First-principles data

crystal  system  functional  remark  result
Si(111) surface with each topmost Si atom bonded to one H atom  etch step (*Si)GeHCl2 + H(g) → *Si• + GeH2Cl2(g) (H• breaking the last Ge-Si back bond, from the Ge side), 1.15 nm² cell  HSE06-D3(BJ)//r²SCAN+rVV10  its k-points omit Γ, so the gap may be too wide  computed band gap of the thin slab before the reaction step, including surface states 1.85 eV; E_HOMO − E_vac of the slab before reaction -5.78 eV; slab conduction band minimum (CBM) including surface states, relative to vacuum, before reaction -3.93 eV; computed Eg (thin slab with surface states, after the step, any gaseous product desorbed) 1.51 eV; highest occupied energy level of the slab relative to vacuum after the reaction step and removal of any gaseous product -5.30 eV; lowest unoccupied orbital energy ε_LUMO of the slab relative to E_vac (post-step, any volatile product removed) -3.78 eV
α-cristobalite SiO2(101) with 4.9 single silanols per nm²  reaction O-SiH2(NHtBu)* + N2O → O-SiH(NHtBu)(OH)* + N2 (oxidant's insertion; following O-H* + SiH2(NHtBu)2 → O-SiH2(NHtBu)* + tBuNH2; the grafted Si is bonded to one O of the surface), 1.63 nm² cell  r²SCAN+rVV10  -  computed thin-slab band gap including surface states before the reaction 5.27 eV; computed HOMO–LUMO gap of the thin slab at the TS (including surface states) 2.56 eV
β-Si3N4(0001) with 6.0 NH2 and 6.0 NH per nm²  etch step (*N)2(*NH)Si(SH) + HF(g) → (*N)2SiF(SH) + *NH2 (HF breaking the Si-N back bond (to *NH)), 1.50 nm² cell  HSE06-D3(BJ)//r²SCAN+rVV10  the path runs on past a lower adduct  computed electronic gap of the thin slab model with surface-bound products, counting surface states 4.48 eV
H-Ge(100) surface (2×1, 1 H on each dimer atom)  etch step (*Ge)Ge(OH)3 + HF(g) → *GeH + GeF(OH)3(g) (HF breaking the last Ge-Ge back bond; once the site has reacted with 2 H2O), 1.28 nm² cell  HSE06-D3(BJ)//r²SCAN+rVV10  its k-points omit Γ, so the gap may be too wide; may include the relief of strain in an etched pit  computed Eg (thin slab with surface states, after the step, any gaseous product desorbed) 1.88 eV; highest occupied energy level of the slab relative to vacuum after the reaction step and removal of any gaseous product -5.14 eV; lowest unoccupied orbital energy ε_LUMO of the slab relative to E_vac (post-step, any volatile product removed) -3.26 eV